Simulation summary

SevenNet-l3i5 (machine-learned potential) run on Zr7Ni6 (R-3m, rhombohedral) finished: ΔHf = -0.32 eV/atom
r²SCAN run on MgCdHg2Te4 (Pmm2, orthorhombic) finished: bulk modulus = 39 GPa
rVV10 run on Zr5Bi4 (P63/mcm, hexagonal) (remark: doubtful: it includes the strain energy of another functional's geometry) finished: ΔHf = -0.26 eV/atom
HSE run on Cs2AuH5 (I4mm), -2% biaxial strain in the (001) plane finished: perpendicular strain ε⊥ along the (001) normal = 1.799 %
r²SCAN run on Ta2N (P-31m), -0.75% biaxial strain in the (0001) plane finished: perpendicular strain ε⊥ along the (0001) normal = 0.682 %
r²SCAN run on Ag2Bi2ZrO4Se2 (I4/mmm, tetragonal), -1.5% biaxial strain in the (001) plane finished: hole effective mass (harmonic mean over directions) = 0.550 m_0, median energy of optical transitions = 4.444 eV, E(ε) − E(0) = 6.758 meV per atom, half-trace of the in-plane stress tensor (compression negative) = -4.272 GPa
DFT-LDA run on hexagonal C40 titanium disilicide, -1% biaxial strain in the (10-10) plane finished: density of states N(E) averaged over approximately EF ± 0.2 eV = 0.393 states/eV per atom, E(ε) − E(0) = 3.709 meV per atom, half-trace of the in-plane stress tensor (compression negative) = -4.436 GPa
HSE run on 4H-zinc sulfide, +1% biaxial strain in the (11-20) plane (remark: doubtful: the reference from which the result counts may be unsound) finished: perpendicular strain ε⊥ along the (11-20) normal = -0.445 %
r²SCAN run on Ag2In2GaSn3 (C222, orthorhombic), +2% biaxial strain in the (100) plane, other dimensions held (remark: doubtful: the k-mesh, or the interpolation on it, may be too coarse) finished: E(ε) − E(0) = 6.175 meV per atom, half-trace of the in-plane stress tensor (compression negative) = 2.011 GPa
HSE run on LaAu4Ge3 (P4/mmm, tetragonal) finished: cell volume per atom = 20.4 Å³/atom
DFT-LDA run on PdGeS (Pca21, orthorhombic) (remark: doubtful: it includes the strain energy of another functional's geometry) finished: ΔHf = -0.60 eV/atom
MACE-MPA-0 (machine-learned potential) run on NiPt2AgAl4 (Pmmm) (remark: doubtful: it relaxed to a cell whose proportions differ from the given one's by over 8%) finished: ΔHf = -0.62 eV/atom
HSE run on rock-salt InAs (Fm-3m), at 3 GPa finished: calculated bandgap = 0.00 eV; vs observed: InAs (cubic, F-43m) at ambient pressure: band gap 0.36 eV (300 K)
SOGGA run on K2NaUBr6 (Fm-3m, cubic) finished: net magnetic moment μ = 0.30 μB/atom
LAK run on Cs2TlCl5 (I4mm, tetragonal) finished: electron effective mass = 0.64 m_0
GGA-PBEsol run on CsRbH2 (P4/mmm), +2.4% biaxial strain in the (110) plane (remark: without LO-TO splitting) finished: highest Γ-point phonon frequency = 698 cm⁻¹
rev-vdW-DF2 run on PdGeS4 (P2/m) finished: ΔHf = -0.37 eV/atom
GGA-PBEsol run on Pb2CaNP (P4/mmm, tetragonal) finished: density of states N(E) averaged over approximately EF ± 0.2 eV = 0.375 states/eV per atom
MACE-MPA-0 (machine-learned potential) run on PtCuPS2 (Cmc21) (remark: without LO-TO splitting) finished: highest Γ-point phonon frequency = 422 cm⁻¹
GGA-PBEsol run on In5BAlP7 (R3m, rhombohedral) finished: ΔHf = -0.09 eV/atom
LAK run on InAl5SbAs5 (P3m1, trigonal) finished: cell volume per atom = 25.7 Å³/atom
DFT-LDA run on PdCuSn4 (P4/mmm) finished: density of states N(E) averaged over approximately EF ± 0.2 eV = 0.362 states/eV per atom
DFT-LDA run on C9H7N5 (P-1, triclinic), at 3 GPa (remark: doubtful) finished: hole effective mass (harmonic mean over directions) = 2.540 m_0
PET-OMat-S (machine-learned potential) run on Nb2CrFe3 (P63/mmc, hexagonal) finished: bulk modulus = 160 GPa